First-principles data

Formula & Space group & Case & Theory & Remark & Vertical emission energy if radiative (electron capture at charge -3) [eV] & Vertical photoionization energy (electron release from charge -4) [eV] \\
\hline
monoclinic hafnia & P2$_1$/c, monoclinic & Os substituting for Hf, net spin 1 μB at charge -3 and 0 μB at charge -4, in a metastable form at charge -3 & DFT (r2SCAN) & one charge is never the lowest (negative U); such energies were too low in their lab check & 0.26 & 1.98 \\